## RbLi6IrO6 in R-3m
DFT-r2SCAN results
CBM effective mass: 14.00 m_0

## Ba2LaGaTe5 in P-1
r2SCAN+rVV10 results
CBM effective mass: 0.55 m_0

## K3NiO2 in P4_2/mnm
DFT-r2SCAN results
CBM effective mass: 6.50 m_0

## BaCdO2 in Pnma
DFT-r2SCAN results
CBM effective mass: 0.34 m_0

## BiInF4 in I4_1/amd
DFT-r2SCAN results
CBM effective mass: 0.66 m_0

## Na[B(OH)3][B3O3F2(OH)2] in P-1
DFT-r2SCAN results
CBM effective mass: 0.60 m_0

## LaAgSe2 in P2_12_12_1
r2SCAN+rVV10 results
CBM effective mass: 1.30 m_0

## CeNI in P4/nmm
r2SCAN+rVV10 results
CBM effective mass: 19.00 m_0